RPBE + dilute-defect thermodynamics predicts that dihafnium silicide in I4/mcm (0.2 at.% excess Hf) (remark: the same calculation in r2SCAN missed its lab check on diffusion in compounds; a lower path may exist) has an effective diffusion activation energy, interstitial Hf, c direction, 300 °C, including formation and migration contributions of 6.74 eV.